At the PET-MAD-S 1.6 (machine-learned potential) level, Rb2KCl3 [P-3m1] shows a compression modulus of 17 GPa. At the DFT (PBEsol) level, ordered Cd₀.₂₅Zn₀.₇₅O [P4̄m2, #115] shows a compression modulus of 135 GPa. According to DFT (r2SCAN), CrFeCoPb [F-43m] (remark: doubtful: the cells may be in different spin or electronic states, so their differences needn't come from the stated change) has a crystal density of 10.91 g/cm³, an average nearest-neighbor distance of 2.644 angstrom, a unit-cell parameter a of 6.107 angstrom and a mean Pb-site bond distance (CN = 8) of 2.644 angstrom. According to rVV10, Ti₂V₃S₄Se₆ [P3m1, #156] has a net spin moment of 0.2 μ_B/atom. According to DFT (PBEsol), NaSrLaBr₆ [P3, #143] has an elastic tensor component C33 of 48.42 GPa, an elastic tensor component C44 of 21.02 GPa, a Hill-averaged Poisson ratio of 0.302, a speed of sound (longitudinal, polycrystalline) of 3.368 km s⁻¹, a shear sound speed (polycrystalline) of 1.795 km s⁻¹ and a Debye characteristic temperature from elastic data of 196.2 K. According to LDA (VWN), NaSc2BiO6 [R3] (at 8 GPa) has a calculated Eg (direct) of 2.050 eV. At the MS2 level, RbScTe2 [P63/mmc] (+1.6% biaxial strain in the (0001) plane) shows a strain-induced change in total energy of 2.961 meV atom⁻¹ and a mean biaxial stress (tension positive) of 0.954 GPa. According to DFT-LDA, ordered Mo₀.₇₅W₀.₂₅Se₃ [P1̄, #2] has a formation energy from the elements of -0.2 eV atom⁻¹.